Computed values

Task: estimate the harmonic transition-state theory on r2SCAN+rVV10//rev-vdW-DF2 result for the reaction cyclo[CH(O)CHCHCHCH]* → (Cp)* + O* on Ru(10-15) (remark: the same calculation in rev-vdW-DF2 missed its lab check on barriers).
Answer: log₁₀ of the forward rate constant k_f (s⁻¹) at 200 °C 11.4, log₁₀ of the forward rate constant k_f (s⁻¹) at 300 °C 11.7, log₁₀ of the forward rate constant k_f (s⁻¹) at 400 °C 11.8 and log10 of the reverse rate coefficient in s⁻¹ per surface site at 300 °C, for unit coverages of the reacting species -3.0